We ran GGA-PBEsol on ordered BaSi0.25Ge0.75 (Cm, No. 8) and found that its lowest optical phonon at the zone centre (negative if imaginary) is 70.61 cm⁻¹.
When CrV3P4 (Pm, No. 6) is calculated with PET-OMat-S (machine-learned potential), the lowest optical phonon at the zone centre (negative if imaginary) is 183.0 cm⁻¹.
We ran PET-MAD-S 1.6 (machine-learned potential) on Ti2TaGe3 (Cmmm, No. 65) and found that its lowest optical phonon at the zone centre (negative if imaginary) is 46.98 cm⁻¹.
When YbPd2 (Fd-3m, No. 227) is calculated with GGA-PBEsol, the lowest optical phonon at the zone centre (negative if imaginary) is 56.58 cm⁻¹.
We ran DFT-LDA on CBrAs (R3m, No. 160) and found that its lowest optical phonon at the zone centre (negative if imaginary) is 58.79 cm⁻¹.
We ran GGA-PBEsol on PNi2GaO6 (R3, No. 146) and found that its lowest optical phonon at the zone centre (negative if imaginary) is 159.3 cm⁻¹.
We ran r²SCAN on Zr6CuP2 (P-62m, No. 189) and found that its lowest optical phonon at the zone centre (negative if imaginary) is 118.8 cm⁻¹.
When Ru2RhNi2Ga5 (R-3m) is calculated with SevenNet-l3i5 (machine-learned potential), the lowest optical phonon at the zone centre (negative if imaginary) is 54.60 cm⁻¹.
We ran HSE on BaPtSi3 (I4mm, No. 107) (-4.5% isotropic strain within the (001) plane) and found that its lowest optical phonon at the zone centre (negative if imaginary) is 129.0 cm⁻¹.
When Na5PO4Te (P4/nmm, No. 129) is calculated with r2SCAN+D4, the lowest optical phonon at the zone centre (negative if imaginary) is 17.11 cm⁻¹, the mean electronic relative permittivity is 2.780, the long-wavelength refractive index (mean over directions) is 1.667 and the birefringence (extraordinary less ordinary index) is -0.009.
We ran SevenNet-0 (machine-learned potential) on RbReF6 (Fm-3m, No. 225) and found that its lowest optical phonon at the zone centre (negative if imaginary) is 25.16 cm⁻¹.
When SrCd2As2 (P-3m1, No. 164) (ε_[0001] = +1.6%, uniaxial) is calculated with DFT-LDA, the lowest optical phonon at the zone centre (negative if imaginary) is 61.99 cm⁻¹.